DFT results

actinium vanadium oxide AcVO₄ in I4₁/amd, #141, temperature: 1200 by PET-MAD corrected by r2SCAN, by heating in classical dynamics => T_s (first symmetry-changing transition of the MD-averaged structure, DFT-corrected ML potential) 112 K
uranium oxide UO₃ in Pnma, #62, temperature: 1200 by PET-OMat corrected by r2SCAN, by heating in classical dynamics => T_s (first symmetry-changing transition of the MD-averaged structure, DFT-corrected ML potential) 488 K
praseodymium actinium nitride PrAcN₂ in Pna2₁, #33, temperature: 1200 by PET-OMat corrected by r2SCAN, by heating in classical dynamics => T_s (first symmetry-changing transition of the MD-averaged structure, DFT-corrected ML potential) 712 K
MgWO4 in I41/amd, temperature: 1200 by PET-MAD corrected by r2SCAN, by heating in classical dynamics => T_s (first symmetry-changing transition of the MD-averaged structure, DFT-corrected ML potential) 112 K